Simulation summary

B2GP-PLYP-D3(BJ)//ωB97X-D3(BJ) run on the gas-phase dissociative ionization e⁻ + Mo(PF3) → Mo⁺ + PF3 + 2 e⁻ (remark: not checked against measurements; a ground state's spin is unsure) finished: thermochemical threshold energy at 0 K = 7.24 eV
r²SCAN run on amorphous oxide with a metal composition of In:Ga:Zn = 3:1:2, O atom (of a hydroxyl; neighbours In at 2.27 Å (which has 6 O), In at 2.30 Å (5 O), In at 2.32 Å (6 O); H at 0.977 Å; 0.98 Å from the defect) at interstitial H (charge -1; as a hydroxyl; nearest metals In at 2.3 Å, In at 2.4 Å, In at 2.4 Å, In at 2.8 Å and In at 2.9 Å) (remark: such values missed their lab check; a learned potential made the glass; it may ionize in a larger cell; metals trap two of the electrons, and in HSE06 such forms are almost never as stable as charge +1) finished: quadrupole coupling C_Q of ¹⁷O = -5.85 MHz, field-gradient asymmetry η = 0.14
r²SCAN-D4//ωB97X-D3(BJ) run on gas-phase dissociative ionization e⁻ + PdCp(NH2) → Pd(NH2)⁺ + Cp + 2 e⁻ (remark: not checked against measurements) finished: thermochemical threshold energy at 0 K = 10.24 eV
HSE06 on r²SCAN geometries run on amorphous In-Ga-Zn oxide (In:Ga:Zn = 4:2:3), Ga atom (bonded to 5 O; 3.21 Å from the defect) at an O vacancy holding one H (charge -1; as H on metal; the missing O was bonded to 2 In and 1 Ga; nearest metals Ga at 1.7 Å, In at 2.1 Å, Zn at 2.7 Å, In at 3.4 Å and Zn at 3.5 Å) (remark: such values missed their lab check; a learned potential made the glass; it may ionize in a larger cell; metals trap two of the electrons, and in HSE06 such forms are almost never as stable as charge +1; includes a lasting rearrangement of the glass) finished: quadrupole coupling C_Q of ⁷¹Ga = 8.3 MHz
HSE06 run on dangling bond of N3≡Si• type near the Si3N4 interface with both polar faces of GaN, 1.0 Å into the amorphous Si3N4 from interface 2, the N face, (000-1), of GaN against Si3N4, total charge 0, reaction: Si-H + H2O → Si-OH + H2 (remark: one path at one site in one model; not checked against measurements) finished: energy of the initial state relative to the neutral passivated site alone and H2O in the gas = 0.05 eV, energy of the transition state relative to the neutral passivated site alone and H2O in the gas = 1.93 eV, energy of the final state relative to the neutral passivated site alone and H2O in the gas = 0.42 eV
ωB97X-D3(BJ) run on gaseous Zr(NMe2)2(OH)⁺, singlet, cation of: bis(dimethylamido)(hydroxo)zirconium finished: Hirshfeld charge on the Zr atom = 1.01 e, least positive Hirshfeld charge on one dimethylamido ligand = 0.05 e, most positive Hirshfeld charge on one dimethylamido ligand = 0.09 e, Hirshfeld charge on the hydroxo ligand = -0.15 e
scalar-relativistic r²SCAN run on single gas-phase pair of neutral Mg and Zr atoms, lowest electronic state found finished: energy of the next electron configuration found above the lowest (0.2 Å apart) = 0.66 eV, energy of the next electron configuration found above the lowest (0.5 Å apart) = 0.37 eV, energy of the next electron configuration found above the lowest (0.6 Å apart) = 0.74 eV, energy of the next electron configuration found above the lowest (0.9 Å apart) = 0.76 eV, energy of the next electron configuration found above the lowest (1 Å apart) = 0.42 eV, energy of the next electron configuration found above the lowest (1.3 Å apart) = 0.68 eV
rev-vdW-DF2 run on cyclo[C(CH2CH3)CH2CHCHCHCH](ads) on Mo(110) finished: net Bader charge on the adsorbate = -0.97 e, work function change on adsorption (one adsorbate per 1.12 nm²) = -1.07 eV, highest harmonic wavenumber of the adsorbate = 3061 cm-1